Compound  Space group  System  Functional  Average nearest-neighbor distance [Å]  z$_{max}$ − z$_{min}$ of the slab's atomic positions [Å]  Minimum distance between any two atoms [Å]
BaHfZn2  P4/mmm  (110) surface, 5.0 Å film  GGA-PBE  2.883  3.631  2.686